Computed values

O-vacancy defect near the interface of an amorphous Al$_2$O$_3$ film on amorphous SiO$_2$, site in the amorphous SiO$_2$ film, 4.7 Å off interface 1, CN = 2 (Si), electron chemical potential at the a-Al$_2$O$_3$ VBM, with respect to O$_2$ molecules by DFT-HSE06 (remark: one site in one model; the carrier is trapped on other atoms nearby; its rebonding leaves an atom further out short of a bond; not checked against measurements) => defect formation energy E$_f$ for q = +1 4.11 eV
the reaction CHCHCCHCH* + O* → CHCHCCHC* + OH* on Ir(100) by harmonic transition-state theory on optB88-vdW//rev-vdW-DF2 (remark: the same calculation in rev-vdW-DF2 missed its lab check on barriers; a lower minimum lies just before the saddle) => log10 of the forward rate coefficient in s⁻¹ per surface site at 200 °C, for unit coverages of the reactants 6.5, log10 of the forward rate coefficient in s⁻¹ per surface site at 300 °C, for unit coverages of the reactants 7.6, log10 of the forward rate coefficient in s⁻¹ per surface site at 400 °C, for unit coverages of the reactants 8.4
aqueous Si–N hydrolysis of the Si(NH$_2$)$_3$-NH$_2$ cluster model of SiN_x with water as the attacking species, no additional explicit waters, 1 M etchant, associative pathway by ωB97M-V/SMD//B3LYP-D4 (remark: this method missed its lab check; the change with temperature is unreliable; ωB97M-V's Si-N barriers are far below those from measured etch rates) => ΔG‡ at 80 °C (maximum rise in G from the reactants or any prior minimum) 102.1 kJ mol⁻¹, log₁₀(k$_{TST}$/s⁻¹) per bond (pure H₂O, 80 °C) -2.2, ΔG‡ at 160 °C (maximum rise in G from the reactants or any prior minimum) 109.0 kJ mol⁻¹, log₁₀(k$_{TST}$/s⁻¹) per bond (pure H₂O, 160 °C) -0.2
MgO (100) surface, no adsorbates, ligand transfer O* + TaF5 → O-TaF4* + F*, which hands F to a top Mg atom (originally bonded to 5 O), simulation cell with a 1.41 nm² cross-section parallel to the surface by ωB97M-V//r2SCAN+rVV10 (remark: not checked against measurements; a halogen has also taken the site of a surface O) => E$_{rxn}$ at the lowest-energy site found, separated reactants → product -3.98 eV
H-decorated In_Si near the interface of SiO$_2$ on Si(001), interface model 3, in the silicon, 3.4 Å away from interface 1 by DFT-HSE06 (remark: one site in one model; shallow levels aren't counted) => stable charge state throughout the Si band gap 0.00 e
bare Al(111), N atom (in N2, which has no bond to the surface; bonded to N; one of 2 alike) of reacted N2O (split into N2 (with no bond to the surface) and O (on Al)), coverage 0.91 per nm² by RPBE ΔSCF on r2SCAN+rVV10 geometries (remark: its lab check passed, but had no case like this; other products may be lower; a charge-transfer final state, so the main line may lie higher) => E$_B$(N 1s) (E$_F$ = 0, calibrated to one experimental line) 400.35 eV
aluminum nitride, Ca–Sc complex (Ca$_{Al}$–Sc$_{Al}$), q = 0, S = 1/2, approximately C1 symmetry by r2SCAN on HSE06 geometries => total spin population on the Al atoms -0.01 electrons, total spin population on the Ca atoms 0.05 electrons, total spin population on the N atoms 0.96 electrons, total spin population on the Sc atoms 0.00 electrons
amorphous Hf0.5Zr0.5O2 on amorphous SiO2, Si atom (bonded to 1 H at 1.43 Å and 3 O at 1.60 to 1.64 Å; bonded to the added H; 3.0 Å into the amorphous SiO2 from the interface) at interstitial H (charge -1; 2.5 Å into the amorphous SiO2 from the interface) in a stack by HSE06 ΔSCF (remark: atoms' shifts narrowly missed their lab check; one small model of the interface; the frozen core made Si's shifts 12% too large in test molecules; not converged with the cell's size) => E$_B$ − ⟨E$_B$⟩ for Si 2p (average taken inside the amorphous SiO$_2$ without the defect) -1.08 eV
solid Ni(tBu-dad)2, molecular crystal, space group P21/c by r2SCAN+rVV10//rev-vdW-DF2 (remark: the same calculation in rev-vdW-DF2 missed its lab check on differences between like compounds; melting and decomposition are ignored) => log₁₀(P$_{sat}$/Pa) at 25 °C -6.0, log₁₀(P$_{sat}$/Pa) at 125 °C -0.3, log₁₀(P$_{sat}$/Pa) at 175 °C 1.6, log₁₀(P$_{sat}$/Pa) at 225 °C 3.1, temperature giving 1 Torr saturation vapor pressure over the solid 465 K
a-InGaO (In:Ga = 1:2), O atom (neighbours Ga at 1.84 Å (which has 4 O), Ga at 1.90 Å (5 O), Ga at 1.98 Å (5 O); 2.42 Å from the defect) at an O vacancy with two H 3.5 and 4.1 Å away (charge 0; as two H on metals; the missing O was bonded to 1 In and 2 Ga; the metals nearest to the vacant site are Ga at 2.0 Å, In at 2.0 Å, Ga at 2.3 Å, In at 3.0 Å and In at 3.5 Å) by LAK on r2SCAN geometries (remark: such values missed their lab check; a learned potential made the glass) => ¹⁷O quadrupolar coupling constant C_Q 4.82 MHz, EFG tensor asymmetry 0.47
Ti$_2$AlC [#194], vacancy-assisted Rh migration, substitutional on the Al site, paired with V_Al by DFT-r2SCAN (remark: not checked against measurements) => solute–vacancy binding energy (positive = attractive) 0.27 eV
Al(CH$_3$)$_2$Cl* → Al(CH$_3$)Cl* + CH$_3$* on the Al/Co-terminated CoAl(110) surface with 14.3 preadsorbed Al atoms/nm², 0.91 nm² of surface per periodic cell by RPBE//rev-vdW-DF2 (remark: the clean surface's value is doubtful) => transition-state energy relative to that on the clean surface, both referenced to the gas phase -0.71 eV
amorphous As2Se3, one H2 molecule, at one cell's bottleneck, centred 2.31 Å from the nearest atom of the undisturbed glass, closest contact H to Se 2.45 Å by r2SCAN+rVV10 (remark: a learned potential made the glass; a lower path may be missing) => hopping distance for the barrier crossing 1.8 Å, largest net atomic displacement in the glass network on barrier crossing 0.5 Å, barrier height of that single hop above the higher of its two minima, at coarser numerical settings 0.04 eV, single-hop migration barrier from the deeper site (coarser settings) 0.05 eV
Si-O bond breaking by HF$_2$⁻(aq) in SiO$_2$ modeled as a SiF$_3$-OSi(OH)F$_2$ cluster, plus 3 explicit H2O, etchant conc. 1 M, proceeding associatively by ωB97M-V/SMD//B3LYP-D4 (remark: this method missed its lab check) => gas-phase electronic contribution to ΔG‡ at 25 °C 16.9 kJ mol⁻¹, implicit solvation term in ΔG‡ (25 °C) 20.6 kJ mol⁻¹, zero-point vibrational energy (ZPVE) contribution to the Gibbs energy of activation at 25 °C -11.5 kJ mol⁻¹, thermal correction to ΔH‡ at 25 °C (ZPE not included) 0.7 kJ mol⁻¹, ΔG‡ − ΔH‡ at 25 °C (entropic term, −TΔS‡) -1.2 kJ mol⁻¹
anatase (titanium dioxide), Ni-for-Ti substitution, charge +1, spin 1/2, about Cs symmetry, nucleus: Ti with 6 O at 1.81 to 2.17 Å, 2.17 Å from the atom with the most spin by PBEsol on HSE06 geometries (remark: a lower, rearranged state exists) => atomic spin population (Voronoi partitioning) -0.013 electrons
reactant adduct in the vapor-phase protolysis step Mo(OH)$_2$F$_4$ + H$_2$O → Mo(OH)$_3$F$_3$ + HF, 2S+1 = 1 by ωB97X-D3(BJ) => distance between the H and F atoms that become bonded in the reaction 2.01 Å, MBO(H–F) for the bond formed during the reaction 0.03
AlSb:Cd (F-43m, N_Cd = 5.4×10²⁰ cm⁻³, 3.12% of Al sites), periodically repeated neutral impurity, at the pure host's r2SCAN+rVV10 lattice constants, SOC not included by HSE06 on r2SCAN geometries (remark: not checked against measurements) => E$_{VBM}$ − E$_F$ of the pure host at equal hole concentration with a homogeneous compensating background charge 0.180 eV
gallium nitride, Cd–Cd complex (Cd$_{Ga}$–Cd$_{Ga}$), spin state with total moment 1 μB for defect charge -1 and 0 μB for defect charge -2 by HISS (remark: the pair isn't bound at some charges; such values missed their lab check) => relaxation energy in charge state -1, from the equilibrium geometry of charge state -2 0.49 eV, S$_{HR}$ in charge state -1, from the geometry of charge state -2 12, ħω_eff, charge state q = -1, along the -1/-2 configuration coordinate 33 meV, relaxation energy in charge state -2, from the equilibrium geometry of charge state -1 0.56 eV, S$_{HR}$ in charge state -2, from the geometry of charge state -1 13, ħω_eff, charge state q = -2, along the -1/-2 configuration coordinate 37 meV
a-InZnO (In:Zn = 2:1), In atom (bonded to 5 O; 2.56 Å from the defect) at interstitial H (charge -1; as a hydroxyl; nearest metals In at 2.4 Å, In at 2.5 Å, In at 2.6 Å, Zn at 2.6 Å and In at 2.9 Å) by DFT-r2SCAN (remark: such values missed their lab check, which had only other elements; a learned potential made the glass; the structure isn't a minimum in HSE06; it may ionize in a larger cell; metals trap two of the electrons, and in HSE06 such forms are almost never as stable as charge +1; includes a lasting rearrangement of the glass) => quadrupole coupling constant C_Q of ¹¹⁵In -170 MHz, EFG tensor asymmetry 0.39
(110) face of GaP, otherwise bare, reaction Cl* + H* → HCl(g) (recombinative desorption) at two top atoms that face each other across a trough (Ga-Cl and P-H), calculated in a cell of 1.25 square nanometers by transition-state theory on RPBE//r2SCAN+rVV10 (remark: r2SCAN+rVV10 missed its lab check on barriers; the saddle may be that of another motion) => log10 of the first-order rate constant for barrier crossing in 1/s at 400 °C 7.3, log10 of the first-order rate constant for barrier crossing in 1/s at 550 °C 8.5, log10 of the first-order rate constant for barrier crossing in 1/s at 700 °C 9.4
single Al adatom on W(110) with both in-plane lattice constants reduced by 3% by r2SCAN+rVV10 => shortest distance to an W atom at the transition state of the lowest-barrier hop 2.56 Å, adatom height at the transition state of the easiest hop, relative to the clean surface's outermost atom 2.16 Å, Bader charge at the saddle point for the most favorable hop 0.80 e, magnitude of the Hirshfeld atomic spin population N↑ − N↓ of the adatom at the easiest hop's saddle point 0.17 μ_B
gas-phase oxidative addition NbCp(CO)3 + H2O → NbHCp(OH)(CO)3 by ωB97M-V//ωB97X-D3(BJ) (remark: this method missed its lab check on activation energies) => enthalpy of activation at 298 K (singlet pathway, from separated reactants) 26.5 kJ mol⁻¹
the reaction SiHCl3* → SiCl3* + H* on Si-terminated CoSi2(111) precovered with 3.4 (EtCp) per nm², 1.49 nm² cell by RPBE//rev-vdW-DF2 (remark: the layer has a lower arrangement that the search missed; the barrier may be too high, as the path starts above the reactants' lowest state; the layer rearranges into a higher form than its reference, and a lower one may exist; the barrier may be too low, as DFT didn't follow the whole path; the reactant is unbound in this method, so this means little) => forward activation barrier from the adsorbed reactant 3.01 eV
amorphous HfO2 with 6.7 OH per nm², surface O atom (bonded to H and Hf, and to Ta of the adsorbate; donating an H bond to O; 1.7 Å below the adsorbate-free surface's top heavy atom) beside the adsorbed product of the step O-H* + TaCl5 → O-TaCl4* + HCl, coverage 0.84 per nm² by HSE06 ΔSCF on r2SCAN+rVV10 geometries (remark: its lab check passed, but had no case like this; one small patch, and a learned potential made the glass; the product may have lower forms) => O 1s binding energy (referenced to the vacuum level of the adsorbate-free surface, calibrated to one measured line) 536.43 eV, oxygen 1s core-electron binding energy shift (ΔCEBE) from the same level in the substrate 2.08 eV
metathesis reaction NbCl$_5$ + Ga(CH$_3$)$_3$ → Nb(CH$_3$)Cl$_4$ + Ga(CH$_3$)$_2$Cl in the gas phase by PW6B95-D3(BJ)//ωB97X-D3(BJ) (remark: not checked against measurements) => heat of reaction ΔH at 298 K -30.6 kJ mol⁻¹
WN [Pm-3m], dissolved Sb, rich limits set by the pure elements or spontaneous vacancies, ignoring other compounds by PBEsol on r2SCAN geometries (remark: not checked against measurements) => equilibrium activation energy for diffusion by the interstitial mechanism, relative to its most stable site (W-rich limit) 5.09 eV, equilibrium activation energy for diffusion by the interstitial mechanism, relative to its most stable site (N-rich limit) 6.19 eV
the reaction AlH3(N(CH3)3)* → AlH2(N(CH3)3)* + H* on Al-terminated Al3Ti(110) precovered with 7.1 Br per nm², 1.4 nm² cell by harmonic transition-state theory on optB88-vdW//rev-vdW-DF2 (remark: the same calculation in rev-vdW-DF2 missed its lab check on clean surfaces' barriers; the surface itself rearranges; an adsorbed state may be short-lived; the layer has a lower arrangement that the search missed; the layer rearranges into a higher form than its reference, and a lower one may exist; the search may have missed a lower arrangement of the layer; may include a further rebuilding of the surface; may be too fast, as any rise to the separated fragments isn't counted) => log10 of the forward rate constant in s⁻¹ at 200 °C 6.3, log10 of the forward rate constant in s⁻¹ at 300 °C 7.5, log10 of the forward rate constant in s⁻¹ at 400 °C 8.3
amorphous In-Ga-Zn oxide (In:Ga:Zn = 3:2:1), O atom (bonded to 1 Ga and 2 Zn; 3.73 Å from the defect) at interstitial H (charge +1; as a hydroxyl; nearest metals Ga at 2.5 Å, In at 2.6 Å, Ga at 2.6 Å, In at 2.7 Å and In at 2.8 Å) by LAK on r2SCAN geometries (remark: such values missed their lab check; a learned potential made the glass) => ¹⁷O quadrupolar coupling constant C_Q 5.02 MHz
interfacial Re at coincident Ru(0001)/low-quartz SiO$_2$(0001) (O-terminated), one impurity atom per 0.82 nm², near-coincidence match of 13:4 surface cells, in-plane rotation 13.9°, misfit accommodated by straining SiO$_2$ -0.9% and -0.9% by DFT-r2SCAN (remark: not checked against measurements; an idealized interface, with no sites tried inside the SiO2) => minimum segregation energy over all sites, relative to a substitutional site in bulk Ru (negative if bound) -0.30 eV
O-site F in amorphous In-Ga mixed oxide ([In]:[Ga] = 3:1), averaged across sites by HSE06 (relaxed in HSE06) + transition-state theory with r2SCAN prefactors (remark: a learned potential made the glass; not checked against measurements; a lower hop is often missed; one hop doesn't show how mobile it is) => log10 of the F jump frequency per second via the lowest-barrier path, q = +1, at 100 °C -10.4, log10 of the F jump frequency per second via the lowest-barrier path, q = +1, at 250 °C -3.6, log10 of the F jump frequency per second via the lowest-barrier path, q = +1, at 400 °C 0.1
Si0.5Ge0.5(100)-(2×1), with one H on each dimer atom, then modified (added O: 19.6 per nm²), recoil ejection of H from the surface, kick along the outward normal to the H atom, which has 1 H-O bond to the surface and lies 0.63 Å below the highest atom, 1.22 nm² cell at 0 K, one trajectory after a recoil of 5.672 eV by r2SCAN molecular dynamics => rise in potential energy 1.78 fs into the simulation 2.39 eV, rise in potential energy 4.49 fs into the simulation 4.45 eV, rise in potential energy 9.72 fs into the simulation 5.06 eV, rise in potential energy 16.61 fs into the simulation 5.12 eV
CH$_3$CHCH$_3$(ads) on NiAl(100) with Al termination by rev-vdW-DF2 => shortest adsorbate-to-substrate C–Al bond distance 2.04 Å, d_C–C of the adsorbed species 1.53 Å